Relaxed structures from a DFT study of the etch step (*Ge)Ge(OH)3 + H2O(g) → *GeH + Ge(OH)4(g) (H2O breaking the last Ge-Ge back bond; once the site has reacted with 2 H2O) on Ge(100)-(2×1), with one H on each dimer atom

They can include metastable forms, forms that only their symmetry keeps from distorting, and reference structures, such as a clean host or a free molecule. Many lattices were held, and may come from another functional. Learned potentials proposed many of the starting structures, and made any amorphous part.

A slab (56 Ge, 28 H and 3 O atoms), relaxed in r2SCAN+rVV10 with the first 32 atoms held:
87
Lattice="11.3135 0 0 0 11.3135 0 0 0 25" pbc="T T F"
H 3.677 0.849 6.007
H 9.331 0.846 6
H 4.808 1.98 6.007
H 10.467 1.982 6
H 0.846 3.674 6
H 6.505 3.677 6.007
H 1.982 4.811 6
H 7.637 4.808 6.007
H 3.674 6.503 6
H 9.334 6.505 6.007
H 4.811 7.639 6
H 10.465 7.637 6.007
H 0.849 9.334 6.007
H 6.503 9.331 6
H 1.98 10.465 6.007
H 7.639 10.467 6
Ge 2.828 0 6.937
Ge 8.485 0 6.937
Ge 0 2.828 6.937
Ge 5.657 2.828 6.937
Ge 2.828 5.657 6.937
Ge 8.485 5.657 6.937
Ge 0 8.485 6.937
Ge 5.657 8.485 6.937
Ge 1.414 1.414 8.352
Ge 7.071 1.414 8.352
Ge 4.243 4.243 8.352
Ge 9.899 4.243 8.352
Ge 1.414 7.071 8.352
Ge 7.071 7.071 8.352
Ge 4.243 9.899 8.352
Ge 9.899 9.899 8.352
Ge 0.016 5.638 9.742
Ge 5.668 0.004 9.785
Ge 11.289 0.021 9.76
Ge 2.832 2.843 9.769
Ge 8.508 2.794 9.762
Ge 5.631 5.679 9.764
Ge 2.852 8.457 9.76
Ge 8.46 8.5 9.764
Ge 7.089 4.259 11.089
Ge 9.912 7.064 11.09
Ge 1.422 9.902 11.08
Ge 4.286 1.478 11.178
Ge 1.401 4.234 11.205
Ge 7.046 9.879 11.245
Ge 9.886 1.397 11.265
Ge 4.232 7.059 11.268
Ge 2.847 11.304 12.448
Ge 8.516 5.632 12.461
Ge 0 8.491 12.452
Ge 5.739 2.921 12.589
Ge 0.016 2.831 12.677
Ge 2.757 5.653 12.685
Ge 5.647 8.472 12.729
Ge 8.448 11.28 12.705
Ge 1.447 1.287 13.967
Ge 4.167 4.161 14.045
Ge 9.867 4.296 14.005
Ge 7.207 7.016 13.959
Ge 1.315 7.153 14.023
Ge 9.942 9.793 14.004
Ge 4.156 9.968 14.026
Ge 7.03 1.464 14.072
H 6.507 5.903 14.758
Ge 3.282 2.22 15.249
Ge 5.115 0.519 15.291
Ge 10.791 6.172 15.291
Ge 9.017 7.932 15.291
Ge 2.257 9.036 15.264
Ge 0.474 10.776 15.252
Ge 8.538 2.823 15.418
H 9.528 1.872 16.129
Ge 4.53 5.485 16.056
O 4.962 7.22 16.126
H 7.766 3.616 16.483
H 4.25 7.673 16.602
H 2.895 2.609 16.701
H 11.168 5.791 16.74
H 8.61 8.324 16.728
H 2.595 8.698 16.74
H 0.118 11.182 16.7
H 5.452 0.154 16.755
O 2.896 5.644 16.798
H 2.524 4.785 17.029
O 5.588 4.601 17.187
H 5.796 5.15 17.953

A slab (56 Ge, 28 H and 3 O atoms), relaxed in r2SCAN+rVV10 with the first 32 atoms held:
87
Lattice="11.3135 0 0 0 11.3135 0 0 0 25" pbc="T T F"
H 3.677 0.849 6.007
H 9.331 0.846 6
H 4.808 1.98 6.007
H 10.467 1.982 6
H 0.846 3.674 6
H 6.505 3.677 6.007
H 1.982 4.811 6
H 7.637 4.808 6.007
H 3.674 6.503 6
H 9.334 6.505 6.007
H 4.811 7.639 6
H 10.465 7.637 6.007
H 0.849 9.334 6.007
H 6.503 9.331 6
H 1.98 10.465 6.007
H 7.639 10.467 6
Ge 2.828 0 6.937
Ge 8.485 0 6.937
Ge 0 2.828 6.937
Ge 5.657 2.828 6.937
Ge 2.828 5.657 6.937
Ge 8.485 5.657 6.937
Ge 0 8.485 6.937
Ge 5.657 8.485 6.937
Ge 1.414 1.414 8.352
Ge 7.071 1.414 8.352
Ge 4.243 4.243 8.352
Ge 9.899 4.243 8.352
Ge 1.414 7.071 8.352
Ge 7.071 7.071 8.352
Ge 4.243 9.899 8.352
Ge 9.899 9.899 8.352
Ge 5.675 11.297 9.742
Ge 11.295 0.021 9.76
Ge 8.519 2.806 9.762
Ge 2.814 2.852 9.763
Ge 11.309 5.646 9.785
Ge 5.634 5.683 9.765
Ge 2.86 8.458 9.76
Ge 8.469 8.483 9.769
Ge 4.243 1.396 11.089
Ge 7.056 4.225 11.089
Ge 1.415 9.889 11.083
Ge 1.439 4.272 11.245
Ge 9.836 7.032 11.176
Ge 7.076 9.911 11.207
Ge 9.917 1.426 11.261
Ge 4.259 7.083 11.272
Ge 5.675 2.796 12.451
Ge 0.01 8.467 12.451
Ge 2.823 11.309 12.46
Ge 8.387 5.586 12.586
Ge 0.037 2.862 12.698
Ge 2.846 5.67 12.733
Ge 5.659 8.559 12.697
Ge 8.487 11.292 12.676
Ge 1.518 1.371 14.007
Ge 7.002 1.433 13.992
Ge 4.302 4.105 13.959
Ge 1.351 7.163 14.028
Ge 10.03 9.865 13.971
Ge 4.155 9.996 14.037
Ge 9.862 4.301 14.054
Ge 7.152 7.147 14.058
H 5.426 4.791 14.756
Ge 5.137 0.522 15.302
Ge 3.381 2.298 15.292
Ge 10.802 6.205 15.293
Ge 9.095 8.033 15.256
Ge 2.275 9.053 15.283
Ge 0.538 10.84 15.258
Ge 8.484 2.787 15.373
O 4.081 6.421 15.97
Ge 5.829 6.798 16.082
H 9.394 1.842 16.189
H 7.646 3.557 16.424
H 5.528 0.155 16.749
H 2.988 2.711 16.726
H 3.638 6.945 16.653
H 8.723 8.414 16.71
H 0.121 11.209 16.7
H 11.163 5.85 16.753
O 5.693 8.44 16.787
H 2.601 8.724 16.76
H 6.959 5.046 17.123
H 6.475 8.66 17.306
O 6.584 5.889 17.412

A slab (56 Ge, 28 H and 3 O atoms), relaxed in r2SCAN+rVV10 with the first 32 atoms held:
87
Lattice="11.3135 0 0 0 11.3135 0 0 0 27.5" pbc="T T F"
H 3.677 0.849 6.007
H 9.331 0.846 6
H 4.808 1.98 6.007
H 10.467 1.982 6
H 0.846 3.674 6
H 6.505 3.677 6.007
H 1.982 4.811 6
H 7.637 4.808 6.007
H 3.674 6.503 6
H 9.334 6.505 6.007
H 4.811 7.639 6
H 10.465 7.637 6.007
H 0.849 9.334 6.007
H 6.503 9.331 6
H 1.98 10.465 6.007
H 7.639 10.467 6
Ge 2.828 0 6.937
Ge 8.485 0 6.937
Ge 0 2.828 6.937
Ge 5.657 2.828 6.937
Ge 2.828 5.657 6.937
Ge 8.485 5.657 6.937
Ge 0 8.485 6.937
Ge 5.657 8.485 6.937
Ge 1.414 1.414 8.352
Ge 7.071 1.414 8.352
Ge 4.243 4.243 8.352
Ge 9.899 4.243 8.352
Ge 1.414 7.071 8.352
Ge 7.071 7.071 8.352
Ge 4.243 9.899 8.352
Ge 9.899 9.899 8.352
Ge 0.017 5.637 9.742
Ge 5.668 0.005 9.784
Ge 11.288 0.024 9.76
Ge 2.833 2.843 9.769
Ge 8.504 2.799 9.764
Ge 5.628 5.682 9.764
Ge 2.851 8.458 9.76
Ge 8.466 8.496 9.763
Ge 7.081 4.259 11.089
Ge 9.914 7.06 11.093
Ge 1.418 9.901 11.081
Ge 4.283 1.476 11.178
Ge 1.403 4.234 11.206
Ge 7.05 9.88 11.239
Ge 9.889 1.405 11.265
Ge 4.231 7.063 11.269
Ge 8.511 5.634 12.456
Ge -0.001 8.491 12.455
Ge 2.839 11.307 12.451
Ge 5.733 2.921 12.591
Ge 0.017 2.836 12.682
Ge 2.755 5.655 12.685
Ge 5.647 8.479 12.725
Ge 8.45 11.285 12.7
Ge 1.443 1.287 13.976
Ge 4.164 4.165 14.048
Ge 9.859 4.3 14.003
Ge 7.202 7.018 13.956
Ge 1.312 7.152 14.025
Ge 9.941 9.796 14.004
Ge 4.155 9.971 14.025
Ge 7.027 1.463 14.067
H 6.498 5.899 14.756
Ge 5.114 0.519 15.292
Ge 3.282 2.222 15.251
Ge 10.782 6.174 15.289
Ge 9.012 7.937 15.288
Ge 2.259 9.036 15.264
Ge 0.473 10.773 15.257
Ge 8.531 2.824 15.415
H 9.523 1.873 16.123
Ge 4.528 5.481 16.068
O 4.968 7.214 16.141
H 7.76 3.614 16.482
H 4.254 7.671 16.611
H 2.899 2.607 16.705
H 11.159 5.79 16.736
H 8.605 8.33 16.725
H 2.598 8.696 16.74
H 0.115 11.177 16.706
H 5.451 0.152 16.755
O 2.898 5.638 16.816
H 2.529 4.778 17.049
O 5.59 4.588 17.189
H 5.809 5.133 17.955

A slab (56 Ge, 30 H and 4 O atoms), relaxed in r2SCAN+rVV10 with the first 32 atoms held:
90
Lattice="11.3135 0 0 0 11.3135 0 0 0 27.5" pbc="T T F"
H 3.677 0.849 6.007
H 9.331 0.846 6
H 4.808 1.98 6.007
H 10.467 1.982 6
H 0.846 3.674 6
H 6.505 3.677 6.007
H 1.982 4.811 6
H 7.637 4.808 6.007
H 3.674 6.503 6
H 9.334 6.505 6.007
H 4.811 7.639 6
H 10.465 7.637 6.007
H 0.849 9.334 6.007
H 6.503 9.331 6
H 1.98 10.465 6.007
H 7.639 10.467 6
Ge 2.828 0 6.937
Ge 8.485 0 6.937
Ge 0 2.828 6.937
Ge 5.657 2.828 6.937
Ge 2.828 5.657 6.937
Ge 8.485 5.657 6.937
Ge 0 8.485 6.937
Ge 5.657 8.485 6.937
Ge 1.414 1.414 8.352
Ge 7.071 1.414 8.352
Ge 4.243 4.243 8.352
Ge 9.899 4.243 8.352
Ge 1.414 7.071 8.352
Ge 7.071 7.071 8.352
Ge 4.243 9.899 8.352
Ge 9.899 9.899 8.352
Ge 0.012 5.643 9.744
Ge 5.668 0.004 9.785
Ge 11.289 0.019 9.758
Ge 2.832 2.845 9.767
Ge 8.504 2.795 9.762
Ge 5.631 5.683 9.764
Ge 2.857 8.456 9.76
Ge 8.463 8.498 9.766
Ge 7.08 4.254 11.087
Ge 9.906 7.063 11.102
Ge 1.42 9.897 11.076
Ge 4.279 1.474 11.176
Ge 1.41 4.244 11.199
Ge 7.047 9.88 11.246
Ge 9.88 1.391 11.258
Ge 4.252 7.076 11.272
Ge 2.841 11.3 12.446
Ge 8.504 5.622 12.465
Ge 0 8.493 12.457
Ge 0.02 2.824 12.647
Ge 5.733 2.916 12.588
Ge 2.775 5.671 12.67
Ge 8.446 11.274 12.714
Ge 5.661 8.487 12.755
Ge 1.433 1.291 13.947
Ge 4.161 4.168 14.029
Ge 9.893 4.292 13.974
Ge 7.233 7.021 13.987
Ge 1.336 7.157 14.008
Ge 9.945 9.79 14.021
Ge 4.154 9.988 14.043
Ge 7.006 1.449 14.077
H 6.482 5.957 14.83
Ge 3.258 2.236 15.214
Ge 0.471 10.792 15.25
Ge 5.079 0.545 15.312
Ge 10.835 6.143 15.264
Ge 9.076 7.9 15.306
Ge 2.248 9.052 15.261
Ge 8.561 2.809 15.372
Ge 4.499 5.395 16.114
O 4.748 7.181 16.146
H 9.518 1.879 16.151
H 5.908 8.469 16.301
O 6.437 9.295 16.273
H 7.838 3.643 16.459
H 2.859 2.611 16.666
H 11.221 5.733 16.7
H 4.003 7.532 16.661
H 2.552 8.719 16.748
H 0.119 11.203 16.698
H 5.359 0.328 16.808
H 8.809 8.212 16.791
O 2.87 5.488 16.853
H 6.3 4.238 17.018
H 6.836 9.365 17.145
H 2.578 4.638 17.2
O 5.509 4.663 17.377

A slab (56 Ge, 30 H and 4 O atoms), relaxed in r2SCAN+rVV10 with the first 32 atoms held:
90
Lattice="11.3135 0 0 0 11.3135 0 0 0 27.5" pbc="T T F"
H 3.677 0.849 6.007
H 9.331 0.846 6
H 4.808 1.98 6.007
H 10.467 1.982 6
H 0.846 3.674 6
H 6.505 3.677 6.007
H 1.982 4.811 6
H 7.637 4.808 6.007
H 3.674 6.503 6
H 9.334 6.505 6.007
H 4.811 7.639 6
H 10.465 7.637 6.007
H 0.849 9.334 6.007
H 6.503 9.331 6
H 1.98 10.465 6.007
H 7.639 10.467 6
Ge 2.828 0 6.937
Ge 8.485 0 6.937
Ge 0 2.828 6.937
Ge 5.657 2.828 6.937
Ge 2.828 5.657 6.937
Ge 8.485 5.657 6.937
Ge 0 8.485 6.937
Ge 5.657 8.485 6.937
Ge 1.414 1.414 8.352
Ge 7.071 1.414 8.352
Ge 4.243 4.243 8.352
Ge 9.899 4.243 8.352
Ge 1.414 7.071 8.352
Ge 7.071 7.071 8.352
Ge 4.243 9.899 8.352
Ge 9.899 9.899 8.352
Ge 5.665 0.013 9.767
Ge 11.29 0.022 9.759
Ge 2.824 2.846 9.766
Ge 8.501 2.806 9.769
Ge 0.019 5.634 9.763
Ge 5.632 5.681 9.765
Ge 2.859 8.448 9.762
Ge 8.467 8.493 9.76
Ge 7.041 4.225 11.105
Ge 9.886 7.049 11.117
Ge 1.418 9.891 11.073
Ge 4.281 1.474 11.156
Ge 1.44 4.255 11.236
Ge 7.072 9.913 11.21
Ge 9.901 1.415 11.259
Ge 4.219 7.036 11.278
Ge 2.826 0.009 12.428
Ge 8.467 5.598 12.485
Ge 0.006 8.478 12.45
Ge 5.641 2.932 12.603
Ge 0.032 2.844 12.679
Ge 5.65 8.519 12.655
Ge 8.471 11.297 12.692
Ge 2.872 5.566 12.772
Ge 7.229 7.124 13.933
Ge 1.504 1.341 13.985
Ge 7.01 1.465 14.014
Ge 9.866 4.3 14.015
Ge 1.342 7.117 13.984
Ge 9.992 9.833 13.996
Ge 4.175 10.002 13.983
Ge 4.46 4.339 14.278
H 6.357 6.185 14.854
Ge 3.362 2.313 15.217
Ge 2.263 9.039 15.199
Ge 5.125 0.534 15.28
Ge 10.791 6.193 15.28
Ge 9.06 7.99 15.283
Ge 0.516 10.826 15.256
Ge 8.477 2.844 15.384
H 5.427 6.91 15.761
H 9.396 1.941 16.239
H 2.565 4.758 16.276
H 4.219 7.874 16.3
H 7.665 3.704 16.376
O 4.904 7.21 16.566
H 5.477 0.12 16.73
H 2.923 2.515 16.702
H 5.641 4.269 16.69
H 11.138 5.819 16.739
H 8.626 8.352 16.722
H 2.682 8.667 16.671
H 0.172 11.156 16.727
O 2.572 5.436 16.974
O 5.508 4.621 17.592
Ge 4.184 5.73 17.556
O 4.029 6.482 19.11
H 3.101 6.541 19.368

A slab (56 Ge, 30 H and 4 O atoms), relaxed in r2SCAN+rVV10 with the first 32 atoms held:
90
Lattice="11.3135 0 0 0 11.3135 0 0 0 27.5" pbc="T T F"
H 3.677 0.849 6.007
H 9.331 0.846 6
H 4.808 1.98 6.007
H 10.467 1.982 6
H 0.846 3.674 6
H 6.505 3.677 6.007
H 1.982 4.811 6
H 7.637 4.808 6.007
H 3.674 6.503 6
H 9.334 6.505 6.007
H 4.811 7.639 6
H 10.465 7.637 6.007
H 0.849 9.334 6.007
H 6.503 9.331 6
H 1.98 10.465 6.007
H 7.639 10.467 6
Ge 2.828 0 6.937
Ge 8.485 0 6.937
Ge 0 2.828 6.937
Ge 5.657 2.828 6.937
Ge 2.828 5.657 6.937
Ge 8.485 5.657 6.937
Ge 0 8.485 6.937
Ge 5.657 8.485 6.937
Ge 1.414 1.414 8.352
Ge 7.071 1.414 8.352
Ge 4.243 4.243 8.352
Ge 9.899 4.243 8.352
Ge 1.414 7.071 8.352
Ge 7.071 7.071 8.352
Ge 4.243 9.899 8.352
Ge 9.899 9.899 8.352
Ge 11.289 0.023 9.761
Ge 2.822 2.846 9.766
Ge 8.509 2.805 9.766
Ge 0.005 5.642 9.76
Ge 5.632 5.682 9.762
Ge 2.856 8.459 9.761
Ge 8.47 8.492 9.768
Ge 5.675 11.303 9.758
Ge 4.268 1.43 11.122
Ge 7.073 4.251 11.092
Ge 9.881 7.048 11.133
Ge 1.415 9.897 11.082
Ge 1.415 4.253 11.225
Ge 7.067 9.9 11.228
Ge 9.9 1.413 11.265
Ge 4.251 7.076 11.269
Ge 2.826 0.003 12.45
Ge 5.704 2.847 12.501
Ge 8.443 5.635 12.522
Ge 0.008 8.481 12.459
Ge 0.018 2.848 12.693
Ge 2.801 5.663 12.701
Ge 5.661 8.522 12.711
Ge 8.476 11.286 12.702
Ge 1.473 1.327 13.995
Ge 7.021 1.462 14.031
Ge 4.22 4.103 13.967
Ge 9.849 4.306 14.019
Ge 7.187 7.107 14.021
Ge 1.342 7.157 14.029
Ge 9.995 9.827 14.008
Ge 4.152 9.987 14.011
H 5.132 4.907 14.917
H 6.362 6.222 14.978
Ge 5.113 0.537 15.274
Ge 3.313 2.269 15.273
Ge 10.797 6.184 15.283
Ge 9.064 7.981 15.292
Ge 2.293 9.031 15.284
Ge 0.525 10.794 15.268
Ge 8.405 2.919 15.408
H 7.502 3.818 16.28
H 9.268 2.057 16.356
H 4.33 5.486 16.474
O 5.747 8.545 16.621
H 5.465 0.161 16.74
H 2.947 2.695 16.713
H 11.173 5.798 16.731
H 0.144 11.188 16.714
H 8.706 8.358 16.751
H 2.651 8.702 16.75
H 5.371 9.387 16.911
O 3.953 6.188 17.025
Ge 5.208 7.232 17.668
H 7.423 6.731 17.905
O 6.612 6.213 17.962
O 4.531 8.029 19.079
H 3.868 7.481 19.512

A slab (56 Ge, 30 H and 4 O atoms), relaxed in r2SCAN+rVV10 with the first 32 atoms held:
90
Lattice="11.3135 0 0 0 11.3135 0 0 0 27.5" pbc="T T F"
H 3.677 0.849 6.007
H 9.331 0.846 6
H 4.808 1.98 6.007
H 10.467 1.982 6
H 0.846 3.674 6
H 6.505 3.677 6.007
H 1.982 4.811 6
H 7.637 4.808 6.007
H 3.674 6.503 6
H 9.334 6.505 6.007
H 4.811 7.639 6
H 10.465 7.637 6.007
H 0.849 9.334 6.007
H 6.503 9.331 6
H 1.98 10.465 6.007
H 7.639 10.467 6
Ge 2.828 0 6.937
Ge 8.485 0 6.937
Ge 0 2.828 6.937
Ge 5.657 2.828 6.937
Ge 2.828 5.657 6.937
Ge 8.485 5.657 6.937
Ge 0 8.485 6.937
Ge 5.657 8.485 6.937
Ge 1.414 1.414 8.352
Ge 7.071 1.414 8.352
Ge 4.243 4.243 8.352
Ge 9.899 4.243 8.352
Ge 1.414 7.071 8.352
Ge 7.071 7.071 8.352
Ge 4.243 9.899 8.352
Ge 9.899 9.899 8.352
Ge 0.017 5.636 9.743
Ge 5.667 0.005 9.784
Ge 11.289 0.023 9.761
Ge 2.831 2.843 9.77
Ge 8.504 2.799 9.765
Ge 5.629 5.681 9.764
Ge 2.854 8.456 9.758
Ge 8.465 8.497 9.763
Ge 7.08 4.256 11.092
Ge 9.915 7.061 11.093
Ge 1.425 9.902 11.076
Ge 4.283 1.477 11.18
Ge 1.402 4.233 11.21
Ge 7.05 9.881 11.24
Ge 9.892 1.406 11.264
Ge 4.23 7.059 11.269
Ge 8.516 5.628 12.456
Ge 0.01 8.487 12.45
Ge 2.842 11.304 12.453
Ge 5.731 2.921 12.595
Ge 0.022 2.829 12.688
Ge 2.76 5.65 12.69
Ge 5.646 8.476 12.723
Ge 8.452 11.288 12.698
Ge 1.452 1.284 13.983
Ge 9.863 4.297 14.005
Ge 7.204 7.014 13.953
Ge 1.32 7.151 14.026
Ge 9.957 9.805 13.99
Ge 4.159 9.969 14.028
Ge 7.027 1.462 14.068
Ge 4.168 4.165 14.055
H 6.501 5.906 14.771
Ge 5.116 0.517 15.294
Ge 3.288 2.218 15.258
Ge 10.79 6.173 15.288
Ge 9.027 7.943 15.264
Ge 2.269 9.028 15.274
Ge 0.482 10.769 15.265
Ge 8.516 2.839 15.417
Ge 4.515 5.396 16.132
H 9.494 1.906 16.166
O 5.025 7.129 16.28
H 7.725 3.65 16.455
H 2.91 2.587 16.713
O 2.831 5.596 16.736
H 11.146 5.803 16.744
H 4.291 7.586 16.719
H 8.635 8.364 16.702
H 2.612 8.683 16.747
H 0.112 11.168 16.711
H 5.461 0.145 16.754
O 5.419 4.431 17.301
H 2.589 4.868 17.32
H 6.5 7.019 17.533
H 6.075 4.996 17.763
H 7.923 6.678 18.022
O 6.993 6.507 18.2

A slab (56 Ge, 30 H and 4 O atoms), relaxed in r2SCAN+rVV10 with the first 32 atoms held:
90
Lattice="11.3135 0 0 0 11.3135 0 0 0 27.5" pbc="T T F"
H 3.677 0.849 6.007
H 9.331 0.846 6
H 4.808 1.98 6.007
H 10.467 1.982 6
H 0.846 3.674 6
H 6.505 3.677 6.007
H 1.982 4.811 6
H 7.637 4.808 6.007
H 3.674 6.503 6
H 9.334 6.505 6.007
H 4.811 7.639 6
H 10.465 7.637 6.007
H 0.849 9.334 6.007
H 6.503 9.331 6
H 1.98 10.465 6.007
H 7.639 10.467 6
Ge 2.828 0 6.937
Ge 8.485 0 6.937
Ge 0 2.828 6.937
Ge 5.657 2.828 6.937
Ge 2.828 5.657 6.937
Ge 8.485 5.657 6.937
Ge 0 8.485 6.937
Ge 5.657 8.485 6.937
Ge 1.414 1.414 8.352
Ge 7.071 1.414 8.352
Ge 4.243 4.243 8.352
Ge 9.899 4.243 8.352
Ge 1.414 7.071 8.352
Ge 7.071 7.071 8.352
Ge 4.243 9.899 8.352
Ge 9.899 9.899 8.352
Ge 0.017 5.638 9.741
Ge 5.668 0.006 9.785
Ge 11.29 0.022 9.76
Ge 2.831 2.844 9.769
Ge 8.506 2.796 9.764
Ge 5.629 5.68 9.765
Ge 2.852 8.456 9.761
Ge 8.465 8.497 9.762
Ge 7.085 4.257 11.088
Ge 9.917 7.064 11.091
Ge 1.42 9.9 11.082
Ge 4.283 1.478 11.179
Ge 1.401 4.233 11.208
Ge 7.048 9.878 11.24
Ge 9.893 1.402 11.266
Ge 4.229 7.058 11.27
Ge 8.521 5.629 12.451
Ge 0.003 8.488 12.459
Ge 2.845 11.303 12.452
Ge 5.734 2.924 12.592
Ge 0.025 2.827 12.685
Ge 2.755 5.65 12.69
Ge 5.648 8.47 12.725
Ge 8.456 11.277 12.697
Ge 1.452 1.282 13.981
Ge 9.873 4.302 14
Ge 7.206 7.006 13.951
Ge 1.312 7.147 14.032
Ge 9.943 9.792 14.009
Ge 4.155 9.96 14.026
Ge 7.026 1.452 14.058
Ge 4.161 4.157 14.055
H 6.506 5.878 14.747
Ge 5.115 0.511 15.286
Ge 3.288 2.214 15.262
Ge 10.789 6.169 15.302
Ge 9.014 7.926 15.288
Ge 2.261 9.029 15.275
Ge 0.476 10.77 15.262
Ge 8.518 2.835 15.397
Ge 4.464 5.491 16.076
O 4.978 7.21 16.079
H 9.479 1.917 16.186
H 7.716 3.65 16.43
H 4.345 7.683 16.64
H 5.465 0.147 16.748
H 2.918 2.593 16.715
O 2.816 5.578 16.738
H 8.599 8.319 16.724
H 0.115 11.178 16.709
H 11.153 5.788 16.75
H 2.601 8.698 16.751
O 5.423 4.67 17.373
H 6.256 5.132 17.527
H 2.754 5.065 17.571
H 4.215 4.187 18.715
O 3.313 4.158 19.085
H 3.105 3.224 19.18

A slab (56 Ge, 30 H and 4 O atoms), relaxed in r2SCAN+rVV10 with the first 32 atoms held:
90
Lattice="11.3135 0 0 0 11.3135 0 0 0 27.5" pbc="T T F"
H 3.677 0.849 6.007
H 9.331 0.846 6
H 4.808 1.98 6.007
H 10.467 1.982 6
H 0.846 3.674 6
H 6.505 3.677 6.007
H 1.982 4.811 6
H 7.637 4.808 6.007
H 3.674 6.503 6
H 9.334 6.505 6.007
H 4.811 7.639 6
H 10.465 7.637 6.007
H 0.849 9.334 6.007
H 6.503 9.331 6
H 1.98 10.465 6.007
H 7.639 10.467 6
Ge 2.828 0 6.937
Ge 8.485 0 6.937
Ge 0 2.828 6.937
Ge 5.657 2.828 6.937
Ge 2.828 5.657 6.937
Ge 8.485 5.657 6.937
Ge 0 8.485 6.937
Ge 5.657 8.485 6.937
Ge 1.414 1.414 8.352
Ge 7.071 1.414 8.352
Ge 4.243 4.243 8.352
Ge 9.899 4.243 8.352
Ge 1.414 7.071 8.352
Ge 7.071 7.071 8.352
Ge 4.243 9.899 8.352
Ge 9.899 9.899 8.352
Ge 0.018 5.635 9.743
Ge 5.67 0.005 9.781
Ge 11.289 0.024 9.762
Ge 2.831 2.842 9.77
Ge 8.501 2.803 9.765
Ge 5.628 5.682 9.765
Ge 2.854 8.455 9.756
Ge 8.467 8.492 9.762
Ge 7.084 4.265 11.097
Ge 9.915 7.057 11.095
Ge 1.422 9.895 11.074
Ge 4.283 1.474 11.179
Ge 1.402 4.232 11.21
Ge 7.054 9.881 11.232
Ge 9.888 1.411 11.262
Ge 4.233 7.063 11.27
Ge 0.006 8.487 12.45
Ge 2.841 11.297 12.446
Ge 8.513 5.637 12.471
Ge 5.738 2.917 12.592
Ge 0.012 2.84 12.69
Ge 2.752 5.66 12.688
Ge 5.655 8.48 12.717
Ge 8.459 11.279 12.688
Ge 1.435 1.27 13.968
Ge 4.152 4.151 14.044
Ge 9.858 4.307 14.028
Ge 7.199 7.023 13.964
Ge 1.299 7.144 14.035
Ge 9.941 9.783 13.989
Ge 4.157 9.961 14.024
Ge 7.03 1.448 14.058
H 6.446 5.915 14.734
Ge 3.275 2.196 15.242
Ge 5.118 0.509 15.288
Ge 10.764 6.188 15.323
Ge 9.002 7.95 15.306
Ge 2.269 9.018 15.272
Ge 0.474 10.753 15.251
Ge 8.577 2.755 15.407
H 9.607 1.76 15.995
Ge 4.491 5.367 16.135
O 5.054 7.055 16.392
H 7.861 3.429 16.583
H 2.883 2.585 16.694
H 8.635 8.463 16.71
H 2.619 8.677 16.745
H 0.118 11.162 16.699
H 5.454 0.154 16.755
H 11.159 5.811 16.766
H 4.329 7.538 16.818
H 2.352 4.763 16.881
O 2.889 5.564 16.92
O 5.472 4.319 17.225
H 7.032 6.744 17.3
H 7.25 5.264 17.415
O 7.742 6.099 17.43
H 5.145 4.399 18.131

A slab (56 Ge, 30 H and 4 O atoms), relaxed in r2SCAN+rVV10 with the first 32 atoms held:
90
Lattice="11.3135 0 0 0 11.3135 0 0 0 27.5" pbc="T T F"
H 3.677 0.849 6.007
H 9.331 0.846 6
H 4.808 1.98 6.007
H 10.467 1.982 6
H 0.846 3.674 6
H 6.505 3.677 6.007
H 1.982 4.811 6
H 7.637 4.808 6.007
H 3.674 6.503 6
H 9.334 6.505 6.007
H 4.811 7.639 6
H 10.465 7.637 6.007
H 0.849 9.334 6.007
H 6.503 9.331 6
H 1.98 10.465 6.007
H 7.639 10.467 6
Ge 2.828 0 6.937
Ge 8.485 0 6.937
Ge 0 2.828 6.937
Ge 5.657 2.828 6.937
Ge 2.828 5.657 6.937
Ge 8.485 5.657 6.937
Ge 0 8.485 6.937
Ge 5.657 8.485 6.937
Ge 1.414 1.414 8.352
Ge 7.071 1.414 8.352
Ge 4.243 4.243 8.352
Ge 9.899 4.243 8.352
Ge 1.414 7.071 8.352
Ge 7.071 7.071 8.352
Ge 4.243 9.899 8.352
Ge 9.899 9.899 8.352
Ge 0.017 5.638 9.741
Ge 5.668 0.005 9.782
Ge 11.29 0.021 9.76
Ge 2.828 2.845 9.768
Ge 8.504 2.8 9.765
Ge 5.629 5.682 9.764
Ge 2.856 8.454 9.76
Ge 8.464 8.496 9.764
Ge 7.088 4.267 11.092
Ge 9.922 7.067 11.093
Ge 1.426 9.9 11.076
Ge 4.279 1.476 11.173
Ge 1.399 4.237 11.21
Ge 7.043 9.876 11.239
Ge 9.892 1.405 11.262
Ge 4.235 7.06 11.273
Ge 2.838 11.307 12.45
Ge 8.523 5.638 12.459
Ge 0.013 8.491 12.455
Ge 5.738 2.917 12.579
Ge 0.016 2.835 12.685
Ge 2.756 5.655 12.689
Ge 5.641 8.48 12.735
Ge 8.453 11.281 12.688
Ge 1.43 1.274 13.974
Ge 4.165 4.143 14.043
Ge 9.86 4.299 14.011
Ge 7.206 7.018 13.958
Ge 1.326 7.165 14.037
Ge 9.957 9.814 13.989
Ge 4.131 9.959 14.031
Ge 7.028 1.455 14.054
H 6.538 5.902 14.792
Ge 3.286 2.194 15.232
Ge 5.121 0.499 15.276
Ge 10.8 6.169 15.291
Ge 9.042 7.942 15.259
Ge 2.275 9.018 15.322
Ge 0.483 10.76 15.265
Ge 8.475 2.863 15.414
O 4.566 7.3 15.703
Ge 4.433 5.562 16.007
H 9.417 1.958 16.239
H 7.633 3.702 16.394
H 5.068 7.721 16.445
H 5.462 0.152 16.745
H 2.918 2.575 16.695
H 11.159 5.804 16.747
H 8.684 8.354 16.714
H 0.075 11.212 16.687
H 2.5 4.551 16.834
H 2.555 8.725 16.805
O 2.864 5.445 16.868
O 5.671 5.252 17.295
H 6.971 8.278 17.621
O 6.091 7.954 17.848
H 6.181 6.982 17.887
H 5.266 4.737 18.005
